First-principles data

| Compound | Case | Method | Remark | Result |
|---|---|---|---|---|
| gaseous P4 | name: tetraphosphorus | ωB97M-V//ωB97X-D3(BJ) | - | change in the cation's energy on relaxing from the neutral's geometry -0.56 eV |
| gaseous TeMe(CF3) | name: methyl(trifluoromethyl)tellurium | ωB97M-V//ωB97X-D3(BJ) | - | change in the cation's energy on relaxing from the neutral's geometry -0.13 eV |
| gaseous BMeCl | name: chloro(methyl)boron | ωB97M-V//ωB97X-D3(BJ) | - | change in the cation's energy on relaxing from the neutral's geometry -1.40 eV; change in the anion's energy on relaxing from the neutral's geometry -0.41 eV |
| gaseous MoCl5(SH) | name: pentachloro(sulfanyl)molybdenum | ωB97M-V//ωB97X-D3(BJ) | - | change in the cation's energy on relaxing from the neutral's geometry (the cation is rearranged) -2.68 eV; change in the anion's energy on relaxing from the neutral's geometry -0.37 eV |
| gaseous WOF4(NHMe2) | name: (dimethylamine)tetrafluorooxotungsten | ωB97M-V//ωB97X-D3(BJ) | - | change in the cation's energy on relaxing from the neutral's geometry (the cation is in loosely held pieces) -1.88 eV; change in the anion's energy on relaxing from the neutral's geometry -0.56 eV |
| gaseous SiMe2F(NHSiMe3) | name: fluorodimethyl(trimethylsilylamino)silane | ωB97M-V//ωB97X-D3(BJ) | - | change in the cation's energy on relaxing from the neutral's geometry -0.73 eV |
| gaseous RuH(PF3)2 | name: hydridobis(trifluorophosphine)ruthenium | ωB97M-V//ωB97X-D3(BJ) | - | change in the cation's energy on relaxing from the neutral's geometry -0.66 eV; change in the anion's energy on relaxing from the neutral's geometry -0.65 eV |
| gaseous Te(SiMe3)2 | name: bis(trimethylsilyl)tellurium | ωB97M-V//ωB97X-D3(BJ) | - | change in the cation's energy on relaxing from the neutral's geometry -0.34 eV |
| gaseous PtMe2 | name: dimethylplatinum | ωB97M-V//ωB97X-D3(BJ) | - | change in the cation's energy on relaxing from the neutral's geometry -0.03 eV |
| gaseous Sb(OH) | name: hydroxoantimony | ωB97M-V//ωB97X-D3(BJ) | - | change in the cation's energy on relaxing from the neutral's geometry -0.11 eV; change in the anion's energy on relaxing from the neutral's geometry -0.09 eV |
| gaseous AsH(iPr) | name: hydrido(isopropyl)arsenic | ωB97M-V//ωB97X-D3(BJ) | - | change in the cation's energy on relaxing from the neutral's geometry (the cation is rearranged) -0.58 eV; change in the anion's energy on relaxing from the neutral's geometry -0.05 eV |
| gaseous SiH2(NHtBu) | name: (tert-butylamido)dihydridosilicon | ωB97M-V//ωB97X-D3(BJ) | - | change in the cation's energy on relaxing from the neutral's geometry -0.96 eV; change in the anion's energy on relaxing from the neutral's geometry -0.75 eV |
| gaseous SeI | name: selenium monoiodide | ωB97M-V//ωB97X-D3(BJ) | - | change in the cation's energy on relaxing from the neutral's geometry -0.05 eV; change in the anion's energy on relaxing from the neutral's geometry -0.09 eV |
| gaseous i-C3F7CN | name: heptafluoroisobutyronitrile | ωB97M-V//ωB97X-D3(BJ) | DFT may falsely share the charge between the ion's pieces | change in the cation's energy on relaxing from the neutral's geometry (the cation is much stretched) -0.87 eV |
| gaseous Ir(O2CH)2 | name: bis(formato)iridium | ωB97M-V//ωB97X-D3(BJ) | - | change in the cation's energy on relaxing from the neutral's geometry -0.10 eV |
| gaseous SiCl4(PMe3) | name: tetrachloro(trimethylphosphine)silicon | ωB97M-V//ωB97X-D3(BJ) | - | change in the cation's energy on relaxing from the neutral's geometry (the cation is in loosely held pieces) -1.80 eV |
| gaseous SnFI2 | name: fluorodiiodotin | ωB97M-V//ωB97X-D3(BJ) | - | change in the cation's energy on relaxing from the neutral's geometry -0.78 eV; change in the anion's energy on relaxing from the neutral's geometry -0.72 eV |
| gaseous Sn(OH) | name: hydroxotin | ωB97M-V//ωB97X-D3(BJ) | - | change in the cation's energy on relaxing from the neutral's geometry -0.17 eV; change in the anion's energy on relaxing from the neutral's geometry -0.09 eV |
| gaseous SnMe3(OPh) | name: trimethyl(phenoxo)tin | ωB97M-V//ωB97X-D3(BJ) | - | change in the cation's energy on relaxing from the neutral's geometry -0.43 eV |
| gaseous PdCl2(PMe3) | name: dichloro(trimethylphosphine)palladium | ωB97M-V//ωB97X-D3(BJ) | - | change in the cation's energy on relaxing from the neutral's geometry -0.20 eV; change in the anion's energy on relaxing from the neutral's geometry -0.57 eV |
| gaseous MgCl(OMe) | name: chloro(methoxo)magnesium | ωB97M-V//ωB97X-D3(BJ) | - | change in the cation's energy on relaxing from the neutral's geometry -0.40 eV; change in the anion's energy on relaxing from the neutral's geometry -0.42 eV |
| gaseous Si(allyl)(OMe)3 | name: (allyl)trimethoxysilane | ωB97M-V//ωB97X-D3(BJ) | - | change in the cation's energy on relaxing from the neutral's geometry (the cation is rearranged) -0.80 eV |
| gaseous NiHI | name: hydridoiodonickel | ωB97M-V//ωB97X-D3(BJ) | - | change in the cation's energy on relaxing from the neutral's geometry (the cation is rearranged) -1.74 eV; change in the anion's energy on relaxing from the neutral's geometry -0.27 eV |
| gaseous TMDSO | name: 1,1,3,3-tetramethyldisiloxane | ωB97M-V//ωB97X-D3(BJ) | - | change in the cation's energy on relaxing from the neutral's geometry -0.66 eV |
| gaseous WF6(SMe2) | name: (dimethyl sulfide)hexafluorotungsten | ωB97M-V//ωB97X-D3(BJ) | - | change in the cation's energy on relaxing from the neutral's geometry (the cation is in loosely held pieces) -1.91 eV; change in the anion's energy on relaxing from the neutral's geometry (the anion is in loosely held pieces) -1.19 eV |
| gaseous [CuH]2 | name: copper monohydride dimer | ωB97M-V//ωB97X-D3(BJ) | - | change in the cation's energy on relaxing from the neutral's geometry (the cation is rearranged) -0.45 eV; change in the anion's energy on relaxing from the neutral's geometry -0.06 eV |
| gaseous YS | name: yttrium monosulfide | ωB97M-V//ωB97X-D3(BJ) | - | change in the cation's energy on relaxing from the neutral's geometry -0.03 eV; change in the anion's energy on relaxing from the neutral's geometry -0.06 eV |
| gaseous AsH2(iPr) | name: isopropylarsine | ωB97M-V//ωB97X-D3(BJ) | - | change in the cation's energy on relaxing from the neutral's geometry -0.56 eV |
| gaseous Cu(OAc) | name: (acetato)copper | ωB97M-V//ωB97X-D3(BJ) | - | change in the cation's energy on relaxing from the neutral's geometry -0.41 eV; change in the anion's energy on relaxing from the neutral's geometry (the anion is rearranged) -0.26 eV |
| gaseous BBrI | name: bromoiodoboron | ωB97M-V//ωB97X-D3(BJ) | - | change in the cation's energy on relaxing from the neutral's geometry -1.23 eV; change in the anion's energy on relaxing from the neutral's geometry -0.81 eV |
| gaseous SiF2Cl | name: chlorodifluorosilyl radical | ωB97M-V//ωB97X-D3(BJ) | - | change in the cation's energy on relaxing from the neutral's geometry -1.46 eV; change in the anion's energy on relaxing from the neutral's geometry -0.92 eV |
| gaseous SnCl(NH2)2 | name: diamidochlorotin | ωB97M-V//ωB97X-D3(BJ) | - | change in the cation's energy on relaxing from the neutral's geometry -0.95 eV; change in the anion's energy on relaxing from the neutral's geometry -0.83 eV |